DFT results

According to LAK on r2SCAN geometries, an H atom (neighbours In at 1.86 Å (which has 5 O), In at 2.09 Å (4 O); nearest O at 2.53 and 2.59 Å) at interstitial H (charge -1; as H on metal; nearest metals In at 1.9 Å, In at 2.1 Å, Ga at 3.1 Å, Ga at 3.1 Å and Zn at 3.4 Å) in low-density a-InGaZnO₄ (ρ = 5.24 g/cm³) (remark: such values missed their lab check, which had only other elements; a learned potential made the glass; usually not the lowest form at this charge) has a quadrupolar coupling C_Q(²H) of 0.034 MHz and an electric field gradient asymmetry parameter of 0.88.